## BeCdSeTe (Pmm2, No. 25), under uniaxial strain of +0.5% in the [001] direction
PBEsol results
remark: without LO-TO splitting
highest-frequency Γ mode without LO–TO splitting: 466 cm-1

## Sc5P4As (Immm)
r²SCAN results
heat of formation: -1.7 eV/atom

## Ta5W (C2/m, No. 12)
EAM (force field) results
remark: without LO-TO splitting
highest-frequency Γ mode without LO–TO splitting: 177 cm-1

## Mg2STe4Zn3 (R3m, No. 160)
r²SCAN+rVV10 results
mean atomic volume: 28 Å3/atom

## GePb2Te3 (P-3m1, No. 164), under an applied pressure of 2 GPa
r²SCAN results
calculated Eg (direct): 0.816 eV

## NiPd2Sn4 (R-3m, No. 166)
PBEsol results
B0: 108 GPa

## Al4As4GaP (Imm2, No. 44)
r²SCAN+D3(BJ)-ATM+SOC results
mean atomic volume: 22 Å3/atom

## F6MgSn (Fm-3m, No. 225)
r²SCAN+rVV10+SOC results
calculated Eg (direct): 6.125 eV

## Rb3K3Te2SSe3 (R3)
r²SCAN+D3(BJ)-ATM results
orientationally averaged effective hole mass (harmonic average): 1.787 m_0
highest zone-center phonon frequency of the computed cell: 349.8 cm-1
enthalpy of mixing ΔH_mix from the P3m1 end members RbKTeSe and RbKSSe: 7.346 meV atom⁻¹

## CuNiP2Sr (I-4m2, No. 119)
PET-OMat-S (machine-learned potential) results
polycrystalline shear modulus in the Voigt-Reuss-Hill approximation: 60.00 GPa
Young's modulus (Voigt–Reuss–Hill average): 147.7 GPa
C11: 178.2 GPa
C12: 48.84 GPa
C13: 59.27 GPa
C33: 135.2 GPa

## Bi4Pd3PtY4 (P-43m, No. 215)
PET-OMat-S (machine-learned potential) results
B0: 76 GPa

## Cd4PbS3Te2 (R3m)
rev-vdW-DF2 results
remark: doubtful: it includes the strain energy of another functional's geometry
heat of formation: -0.5 eV/atom